Computed values

an orthorhombic GeSe(100)/tetragonal CdSnAs2(110) stack was studied in r2SCAN+rVV10, where its work of separation equals 0.377 J/m², its shortest distance across equals 2.67 Å and its interface dipole equals -0.114 eV.
a hexagonal LaCu2(0001)/C49 ZrSi2(021) stack was studied in r2SCAN+rVV10, where its work of separation equals 2.92 J/m², its shortest distance across equals 2.23 Å and its contact potential equals -0.586 eV.
a cubic SrTiO3(110)/orthorhombic Sr2Ta2O7(010) stack was studied in r2SCAN+rVV10, where its work of separation equals 1.09 J/m², its shortest distance across equals 2.38 Å and its interface dipole equals 0.261 eV.
Within r2SCAN+rVV10, a tetragonal BaTiO3(210)/rhombohedral KYS2(10-14) stack is found to have a work of separation of 1.37 J/m², a shortest distance across of 2.27 Å and an interface dipole of 0.0639 eV.